DFT results

crystal	space group	system	theory	remark	result
Br/Si(100)-(2×1) (two Br per dimer, one on each atom)	-	one impact of a neutral 25 eV Ar atom, normally incident, offset 0.1 Å from the centre of the widest interatomic gap at the top, straight-line path 1.90 Å from one Si 1.2 Å below the top and 0.15 Å from a second Si 2.5 Å below the top, Ts = 0 K, at maximum projectile force	r2SCAN+rVV10 on r2SCAN geometries	not checked against measurements; one trajectory, not a mean	relative potential energy (reference: substrate at rest, projectile far from the surface) 13.57 eV
o-hafnium dioxide	Pca21	complex formed by a hydrogen interstitial defect and a titanium substitutional on hafnium (H_i–Ti_Hf), charge 0, spin 1/2, about C1 symmetry, nucleus: Hf with 7 O at 2.05 to 2.30 Å, 3.37 Å from the atom with the most spin	HSE06	the electron may be partly the host's own	site spin magnetisation (Voronoi-cell integration) 0.002 electrons; d contribution to the site's PAW-sphere spin magnetisation 0.001 electrons
interstitial O near a-SiO2 on a-InGaZnO4, model 2	-	5.2 Å inside a-InGaZnO4 from interface 2, coordinated by 1 O (q = +2) or by 1 Si and 2 Zn (q = -2)	HSE06	one site in one model; the defect moves or rebonds away from this site; its depth differs with its charge; this method missed its lab check; includes rebonding	ΔQ (0/-2) 27.1 amu^½ Å
cyclo[C(CH2CH3)CH2CH2CH2CH]* ⟶ cyclo[C(CH2CH3)CH2CH2CHCH]* + H* on Ni2Al3(10-11) with Al termination	-	-	r2SCAN+rVV10//rev-vdW-DF2	not checked against measurements	ΔE of reaction with adsorbates at infinite separation -0.07 eV
Si3N4/Si(001) interface	-	N atom (bonded to 1 H at 1.01 Å and 2 Si at 1.72 to 1.74 Å; bonded to the added H; 4.5 Å into the amorphous Si3N4 from the interface) at interstitial H (charge +1; 4.2 Å into the amorphous Si3N4 from the interface) in a stack	HSE06 ΔSCF	atoms' shifts narrowly missed their lab check; one small model of the interface	defect-induced shift in the N 1s binding energy of the same atom 0.61 eV
a-InGaZnO (In:Ga:Zn = 4:1:1)	-	O atom (neighbours Zn at 1.96 Å (which has 4 O), In at 2.11 Å (5 O), In at 2.15 Å (4 O), In at 2.40 Å (5 O); 2.64 Å from the defect) at an O vacancy holding two H (charge 0; as two H on metals; the missing O was bonded to 3 In and 1 Zn; nearest metals In at 2.2 Å, Zn at 2.2 Å, In at 2.3 Å, In at 2.5 Å and Ga at 3.2 Å)	r2SCAN	not checked against measurements; a learned potential made the glass; with the core hole its sign may differ	initial-state O 1s binding energy relative to the average for oxygen in the defect-free film 0.19 eV; ΔEB(O 1s, initial state) with respect to the same site in the defect-free cell -0.16 eV
Si4O5N2/Si(001) interface	-	O atom (bonded to 2 Si at 1.62 to 1.65 Å with an angle of 168°; 4.4 Å from the defect's centre; 0.5 Å into the amorphous Si4O5N2 from the interface) at an O vacancy with added H (charge 0; spin moment 1 μB; 0.3 Å into the amorphous Si4O5N2 from the interface) in a stack	PBEsol ΔSCF on HSE06 geometries	atoms' shifts narrowly missed their lab check; one small model of the interface	initial-state O 1s CLS vs. the mean line of the defect-free a-Si4O5N2 interior 0.06 eV; O 1s final-state shift, referenced to the mean peak position in the interior of the pristine amorphous Si4O5N2 -0.86 eV
a-InGaZnO (In:Ga:Zn = 2:3:1)	-	O atom (bonded to 1 In and 2 Ga; 2.73 Å from the defect) (the lower in coupling of 2 such) at an O vacancy holding two H (charge +2; as one H on metal and a hydroxyl; the missing O was bonded to 1 In, 2 Ga and 1 Zn; nearest metals Ga at 1.8 Å, Ga at 2.3 Å, In at 2.4 Å, Zn at 2.8 Å and Ga at 3.4 Å)	LAK on r2SCAN geometries	such values missed their lab check; a learned potential made the glass	oxygen-17 quadrupolar coupling C_Q 3.37 MHz
metallic rhodium	Fm-3m	[001] step on the (110) surface, obtained from the unreconstructed stepped (210) surface with single-layer steps and 4.0 Å terraces	PBEsol	rough, as it depends on the slab's thickness; such dipoles came out smaller than the few measured ones	step-edge dipole p_step per unit cell along the step (positive if the work function drops) -0.006 D
β-Si3N4	P63/m	P on Si's site next to P on Si's site, net spin 1 μB at charge +1 and 0 μB at charge 0, in a metastable form at charge 0	r2SCAN	one charge is never the lowest (negative U); such values missed their lab check	lattice relaxation energy in charge state +1, starting from the relaxed structure of charge state 0 1.43 eV; Huang-Rhys parameter for charge state +1, from the relaxed geometry of charge state 0 32; 1D effective phonon energy ħΩ, charge +1, +1/0 CCD 40 meV; lattice relaxation energy in charge state 0, starting from the relaxed structure of charge state +1 1.36 eV; Huang-Rhys parameter for charge state 0, from the relaxed geometry of charge state +1 30; 1D effective phonon energy ħΩ, charge 0, +1/0 CCD 40 meV
Co(CO)(NO)* → Co(NO)* + CO* on O-precovered (11.0 nm⁻²) Al/Co-terminated CoAl(110)	-	lateral cell area: 0.91 nm²	harmonic transition-state theory on RPBE//rev-vdW-DF2	the surface itself rearranges; the program warned about an electronic state	log10(kf/s⁻¹) at 200 °C 10.0; log10(kf/s⁻¹) at 300 °C 10.6; log10(kf/s⁻¹) at 400 °C 11.1
amorphous In-Ga-Zn oxide (In:Ga:Zn = 1:4:1)	-	O atom (bonded to 3 Ga; 3.27 Å from the defect) at an O vacancy holding one H (charge +1; as H on metal; the missing O was bonded to 1 In, 1 Ga and 1 Zn; nearest metals Ga at 2.1 Å, Zn at 2.1 Å, In at 2.7 Å, Ga at 2.7 Å and Zn at 3.1 Å)	HSE06 on r2SCAN geometries	such values missed their lab check; a learned potential made the glass	oxygen-17 quadrupolar coupling C_Q 3.63 MHz
aqueous conversion of [Sc(NO3)(OH)(H2O)4]⁺ (distorted pentagonal bipyramidal, singlet, ligand bound by 2 O) to [Sc(NO3)(OH)(H2O)5]⁺ (dodecahedral, singlet, ligand bound by 2 O)	-	balanced by liquid water; ligand, in any protonation state: nitrate	LC-ωPBE-D3(BJ)/SMD//B3LYP-D4 with no outer waters	not checked against measurements	change in standard Gibbs free energy at 25 °C 22.7 kJ mol⁻¹
wurtzite aluminium nitride	-	complex formed by a hydrogen interstitial defect and a scandium substitutional on aluminum (H_i–Sc_Al), charge 0, spin 1/2, about Cs symmetry, nucleus: N with 4 Al at 1.88 to 1.91 Å, 2.33 Å from the atom with the most spin	r2SCAN on HSE06 geometries	this charge is never the stable one	quadrupolar coupling constant CQ for nitrogen-14 0.08 MHz; site spin magnetisation (Voronoi-cell integration) 0.056 electrons
bare Mo(110)	-	band of the Mo-O stretch of O bonded to Mo (one mode per cell) at the reacting site after the step MoOCl4 → MoOCl3* + Cl*, 1.1 nm² cell	r2SCAN+rVV10	such values missed their lab check in r2SCAN+rVV10; the product may have lower forms	harmonic frequency 946 cm^-1
the reaction Al(CH3)2Cl* → Al(CH3)2* + Cl* on Al/Ir-terminated IrAl(110) precovered with 7.8 CH3 per nm²	-	1.02 nm² cell	rev-vdW-DF2	this method missed its lab check on clean surfaces' barriers; the surface itself rearranges; the layer rearranges into a higher form than its reference, and a lower one may exist; it binds differently on the clean surface; the clean surface's value is doubtful	ΔETS relative to the clean surface (gas-phase reference for both) 3.25 eV
beta-Ga2O3	C2/m	Na on Ga's site, on the Ga site with 6 O neighbours at a mean 2.00 Å, net spin 1 μB at charge -1 and 0 μB at charge -2	HISS	this method missed its lab check	(-1/-2) double acceptor level above the valence band 2.07 eV; (-1/-2) double acceptor level below the conduction band 3.32 eV
HfSiO4	I41/amd	Pb on Si's site	r2SCAN	-	unpaired-electron count n_unp at a net charge of +3 1; unpaired-electron count n_unp at a net charge of +2 0.0; unpaired-electron count n_unp at a net charge of +1 1; unpaired-electron count n_unp at a net charge of 0 0.0; unpaired-electron count n_unp at a net charge of -1 1; unpaired-electron count n_unp at a net charge of -2 0.0
Ru2Al3	I4/mmm	Sn impurity, rich limits from the elemental reference phases or the onset of spontaneous vacancy formation, neglecting secondary compound phases	optB86b-vdW on r2SCAN geometries	the same calculation in r2SCAN missed its lab check; this route is in doubt	equilibrium activation energy Q for diffusion via Ru vacancies in the Ru-rich limit, measured from its lowest-energy site 7.91 eV; equilibrium Ea for Al-vacancy-assisted diffusion from the ground-state site, Ru-rich 2.93 eV; equilibrium Ea for Ru-vacancy-assisted diffusion from the ground-state site, Al-rich 3.59 eV; equilibrium activation energy Q for diffusion via Al vacancies in the Al-rich limit, measured from its lowest-energy site 4.19 eV
bare amorphous Al2O3	-	recoil ejection of Al from the surface, kick along the outward normal to the Al atom, which has 4 Al-O bonds to the surface and lies 1.23 Å below the highest atom, 1.11 nm² cell at 0 K, one trajectory after a recoil of 19.55 eV	r2SCAN molecular dynamics	a learned potential made the glass	maximum force opposing ejection of the Al atom 6.91 eV/Å; Al rise at F_max 1.25 Å; θ_exit (from the surface normal, as the Al comes clear) 6 °; lateral translational energy of Al upon detachment from the surface 0.03 eV; slab kinetic energy as the Al atom clears the surface 1.34 eV; maximum slab-atom displacement d_max as the Al clears the surface 1.17 Å
clean Cu(111)	-	P atom (bonded to 4 O) of intact adsorbed PO(OMe)3, surface coverage 1.14 nm⁻²	r2SCAN ΔSCF on r2SCAN+rVV10 geometries	its lab check passed, but had no case like this; the hole is probably overscreened in this small cell	P 2p3/2 binding energy (referenced to the Fermi level, calibrated to one measured line) 134.86 eV
H interstitial near the a-SiO2/β-Ga2O3(-201) interface	-	site in a-SiO2 at 1.5 Å from interface no. 2, bound to 1 O in the +1 state and to 1 Ga in the -1 state	r2SCAN	one site in one model; one charge is only metastable; the H stays a proton, with its electrons on the stack's own atoms; the same calculation in HSE06 missed its lab check	charge transition level (CTL) +1/0 with the β-Ga2O3 VBM set to zero 3.57 eV
α-cristobalite SiO2(101) with 4.9 single silanols per nm²	-	W atom (bonded to 5 Cl, and to O of the surface) of intact adsorbed WCl5, coverage 0.61 per nm²	r2SCAN on r2SCAN+rVV10 geometries	-	initial-state Bader charge of W (no core hole) 2.31 e; W Bader charge (core-hole state, incl. hole charge) 2.05 e; on-site spin magnetic moment μs of W (ground state, no core hole) 0.80 Bohr magnetons; local spin moment of W in the presence of the core hole 0.68 Bohr magnetons; core-hole-induced increase in the adsorbate's Bader electron count (overestimates CT) 0.15
Si-Si bond of the silicon cluster model SiH3-SiH3 undergoing oxidation by HO2⁻ in aqueous solution	-	4 additional explicit water molecules, 1 M etchant, stepwise oxidation	ωB97M-V/SMD//B3LYP-D4	this method missed its lab check; the change with temperature is unreliable	activation free energy at 80 °C (largest rise from the reactants or any earlier minimum) 67.6 kJ mol⁻¹; per-bond log10 TST rate (rate in s⁻¹) for 1 M etchant at T = 80 °C 2.9